Calculated properties

With r2SCAN+rVV10, we obtain for a (100)-oriented surface of MgSnFeF<sub>6</sub> [C2, No. 5] (7.9 Å film) a total magnetic moment per atom of 0.4 Bohr magnetons per atom.
Calculations on NbW<sub>3</sub>Co<sub>8</sub> [P-4m2, No. 115] with HISS yield a total magnetic moment per atom of 1.4 Bohr magnetons per atom.
Calculations on Mg<sub>2</sub>Zr<sub>6</sub>Co<sub>5</sub>Ru<sub>3</sub> [Pm, No. 6] with DFT-r2SCAN yield a total magnetic moment per atom of 0.2 Bohr magnetons per atom.
Calculations on Ni<sub>2</sub>Fe<sub>2</sub>CoPd<sub>2</sub> [Pm, No. 6] with DFT (LDA) yield a total magnetic moment per atom of 1.3 Bohr magnetons per atom.
With DFT-HSE06, we obtain for a (010)-oriented surface of RuNi<sub>5</sub> [Pmmn, No. 59] (3.7 Å film) a total magnetic moment per atom of 1.1 Bohr magnetons per atom.
With DFT-HSE06, we obtain for a (001)-oriented surface of NaRuBi<sub>2</sub>O<sub>6</sub> [P2<sub>1</sub>/c, No. 14] (12.0 Å film) (remark: not the ground state) a total magnetic moment per atom of 0.3 Bohr magnetons per atom.
With DD-r2SCANH, we obtain for TlAgMnSnBr<sub>6</sub> [R3, No. 146] a total magnetic moment per atom of 0.5 Bohr magnetons per atom.
Calculations on a (001)-cut slab of GdP (gadolinium phosphide) (about 8 Å thick, with La for the outermost Gd) with DFT-HSE06 yield a total magnetic moment per atom of 1.2 Bohr magnetons per atom.